| crystal | case | method | remark | A(¹¹B) principal value (smallest in magnitude) [MHz] | middle ¹¹B hyperfine tensor eigenvalue (ordered by magnitude) [MHz] | principal ¹¹B hyperfine coupling constant with the largest absolute value [MHz] | core-polarization correction to the ¹¹B Fermi-contact hyperfine coupling [MHz] |
|---|---|---|---|---|---|---|---|
| h-BN | H interstitial defect (H_i), at the measured lattice, charge 0, spin 1/2, about C3v symmetry, nucleus: B with 3 N at 1.44 to 1.45 Å, 2.43 Å from the atom with the most spin, mean of 3 alike | HSE06 | this charge is never the stable one; in a test radical the isotropic part was over 25% off the all-electron value | 0.97 | -1.91 | -2.84 | -0.21 |